DFT results

At the r²SCAN level, FeCo₅ (P-62m) shows a magnetic moment of 1.89 μB/atom.

According to PBEsol+DMFT, MoSbAs (C2/m) has a largest screened d-shell local moment in the paramagnetic phase of 0.121 Bohr magnetons, a maximum instantaneous local moment of a d shell of 1.775 Bohr magnetons and an effective mass enhancement of 1.114.

According to PET-MAD-S 1.6 (machine-learned potential), TiTaZnC (R3m) has a wavenumber of the lowest-lying optical phonon at the Brillouin zone centre (negative if imaginary) of 108.9 cm-1.

At the r²SCAN level, Ge₅Sb₃ (Pm-3m) shows a mean density of states in a window of roughly ±0.4 eV centred on E_F of 0.466 states/eV per atom and a largest normal-mode wavenumber at the simulation cell's Brillouin-zone center of 148.8 cm-1.

At the HSE level, LiCuTe (F-43m) shows a calculated direct band gap of 2.126 eV.

According to r2SCAN+D3(BJ)-ATM, YGaF₆ (Fm-3m) has a static dielectric constant of 5.6.

At the r²SCAN level, CoGeSi (P2₁/m) shows a heat of formation of -0.08 eV/atom.

According to r²SCAN, LuGaSe₂ (R-3m) has an effective mass of electrons of 0.54 mₑ.